First-principles data

| crystal | space group | method | remark | ΔHf [eV/atom] |
|---|---|---|---|---|
| trigonal Sc₃As₂Bi | P3̄m1 | r2SCAN | - | -1.35 |
| TaPd6Al | P4/mmm | r2SCAN-L | - | -0.54 |
| tetragonal Nb₂Hf₂GeSi | P4mm | MACE-MPA-0 (machine-learned potential) | - | -0.37 |
| rhombohedral titanium indium nitride (Ti₂InN) | R3̄m | MS2 | doubtful: it includes the strain energy of another functional's geometry | -1.12 |
| tetragonal rubidium silver magnesium antimonide (RbAg₃Mg₄Sb₄) | I4mm | MS-B86bl | - | -0.20 |
| NaCdP | F-43m | r2SCAN | - | -0.42 |
| RhNiZn2 | Fm-3m | mBEEF | - | -0.34 |
| rhombohedral intermetallic Ni₂Ag₃ | R3̄m | r2SCAN+rVV10 | - | 0.28 |